DFT results

- Si(111), with one H on each top Si atom, Si atom (in C3H9Si; bonded to 3 C, and to Si of the surface) of the adsorbed product of the step Si-H* + SiMe3(NMe2) → Si-SiMe3* + HNMe2, coverage 0.87 per nm²: r2SCAN ΔSCF on r2SCAN+rVV10 geometries (remark: not checked against measurements; the product may have lower forms) Si 2p3/2 binding energy shift with respect to Si bound to one N and 3 C in gaseous (dimethylamino)trimethylsilane -1.29 eV, initial-state part of the Si 2p3/2 shift (relative to Si bonded to N and 3 C in gaseous SiMe3(NMe2)) 0.65 eV, final-state (screening) part of the Si 2p3/2 shift (relative to Si bonded to N and 3 C in gaseous SiMe3(NMe2)) -1.94 eV